First-principles data

Calculations on intermetallic NbCuZn₂ (space group P4/mmm) with DFT-HSE06 yield an enthalpy of formation of -0.12 eV per atom.

Calculations on intermetallic AuInAg₂ (space group P4/mmm) with DFT-PBEsol yield an enthalpy of formation of -0.03 eV per atom.

Calculations on Zr4ZnGa (space group I422) with TM (remark: doubtful: it includes the strain energy of another functional's geometry) yield an enthalpy of formation of -0.36 eV per atom.

Calculations on intermetallic Nb₅Cu (space group P4/mmm) with PET-OMat-S (machine-learned potential) yield an enthalpy of formation of 0.05 eV per atom.

With DFT (LDA), we obtain for intermetallic CdAu₂Al (space group Cm) (remark: doubtful: it includes the strain energy of another functional's geometry) an enthalpy of formation of -0.22 eV per atom.

Calculations on BaMgIn2 (space group Fm-3m) with DFT-HSE06 yield an enthalpy of formation of -0.31 eV per atom.

With SOGGA11, we obtain for β-niobium hemicarbide an enthalpy of formation of -0.72 eV per atom. As measured, Nb2C (phase not stated) has a formation enthalpy of -190 kJ/mol (298 K).

Calculations on CdHg₂S₂Se (space group R3m) with DFT-HSE06 yield an enthalpy of formation of -0.39 eV per atom.